{"compound": "Ag2AlBTeSe3", "space_group": "P1", "method": "PBEsol", "effective mass of electrons [m0]": 0.15}
{"compound": "InGaV2O8", "space_group": "C2/m", "method": "WC", "effective mass of electrons [m0]": 2.63}
{"compound": "Zn2Cd2SeTe3", "space_group": "C2", "method": "PBEsol", "effective mass of electrons [m0]": 0.07}
{"compound": "SrHgAsH", "space_group": "P3m1", "method": "LDA", "effective mass of electrons [m0]": 0.91}
{"compound": "CaSbAsO6", "space_group": "P312", "method": "OFR2", "effective mass of electrons [m0]": 0.41}
{"compound": "Cd2Si2AsP3", "space_group": "C2", "method": "PBEsol", "effective mass of electrons [m0]": 0.34}
{"compound": "Cs2Al2Sb2S", "space_group": "C2/m", "method": "TM", "effective mass of electrons [m0]": 0.27}
{"compound": "CaMg3Se4", "space_group": "Pm-3m", "method": "PBEsol", "effective mass of electrons [m0]": 0.28}
{"compound": "Cd3Zn2Te5", "space_group": "I-4m2", "method": "r²SCAN+rVV10", "effective mass of electrons [m0]": 0.10}
{"compound": "NaGaSe2", "space_group": "P-3m1", "method": "PBEsol", "effective mass of electrons [m0]": 0.37}
{"compound": "MgHgZn2Te4", "space_group": "P-4m2", "method": "PBEsol", "effective mass of electrons [m0]": 0.07}
{"compound": "Zn6TiO8", "space_group": "Fm-3m", "method": "r2SCAN", "effective mass of electrons [m0]": 0.27}
{"compound": "Zn3BiClI2", "space_group": "Pm", "method": "r²SCAN+D4+SOC", "effective mass of electrons [m0]": 0.13}
{"compound": "RbKZn2F6", "space_group": "Fm-3m", "method": "r2SCAN", "effective mass of electrons [m0]": 0.45}
{"compound": "LiZnNO4", "space_group": "I-4", "method": "PBEsol", "effective mass of electrons [m0]": 0.59}
{"compound": "BiSbTe2Cl2", "space_group": "Pm", "method": "rVV10", "effective mass of electrons [m0]": 0.16}
{"compound": "LaBiO4", "space_group": "C2/c", "method": "LDA", "effective mass of electrons [m0]": 0.37}
{"compound": "ZnTl2SnP4", "space_group": "I-42m", "method": "HSE12s", "effective mass of electrons [m0]": 0.05}
{"compound": "MgSiF6 (magnesium silicofluoride)", "space_group": "Fm-3m", "method": "MS0", "effective mass of electrons [m0]": 0.57}
{"compound": "NaAgF2", "space_group": "P6_3/mmc", "method": "PBEsol", "effective mass of electrons [m0]": 0.53}
{"compound": "La2YTl3S3TeSe2", "space_group": "P1", "method": "HSE06", "effective mass of electrons [m0]": 0.68}
{"compound": "Mg5O2Te3", "space_group": "I-4m2", "method": "r²SCAN+D4", "effective mass of electrons [m0]": 0.25}
{"compound": "VIrPb", "space_group": "F-43m", "method": "r2SCAN", "effective mass of electrons [m0]": 0.46}
{"compound": "SrCaYAgSe4", "space_group": "P2/m", "method": "LDA", "effective mass of electrons [m0]": 0.39}
{"compound": "Ra2SeF2", "space_group": "I4/mmm", "method": "r2SCAN", "effective mass of electrons [m0]": 0.27}
{"compound": "AgTlTe", "space_group": "P4/nmm", "method": "rMS-RPBEl", "effective mass of electrons [m0]": 0.16}
{"compound": "BeAg2GeS4", "space_group": "I-42m", "method": "PBEsol", "effective mass of electrons [m0]": 0.18}
{"compound": "HgAs2", "space_group": "Pna2_1", "method": "HISS", "effective mass of electrons [m0]": 0.14}
{"compound": "Al3P2As", "space_group": "P3m1", "method": "MGGAC", "effective mass of electrons [m0]": 0.33}
{"compound": "Lu2Sc2S3O4", "space_group": "Amm2", "method": "mTASK", "remark": "doubtful", "effective mass of electrons [m0]": 0.38}
{"compound": "CaAgAsO4", "space_group": "I-4", "method": "r2SCAN", "effective mass of electrons [m0]": 0.50}
{"compound": "CsRbSr2Bi2", "space_group": "P4mm", "method": "PBEsol", "effective mass of electrons [m0]": 0.16}